Computed values

[DFT-PBEsol] AlGa3P3As (Cm), uniaxial [010] strain of -1.5%: longest Ga–neighbour distance in the first coordination sphere = 2.441 Å, mean transverse strain ε_trans = 0.349 %
[DFT-PBEsol] Li4Cl3Br (C2/m): unit-cell parameter a = 12.07 Å, lattice parameter b = 3.644 Å, lattice constant c = 6.319 Å, calculated density = 2.597 g cm⁻³, mean distance to the closest neighbouring atom = 2.526 Å, lattice parameter β (conventional cell) = 100.0 °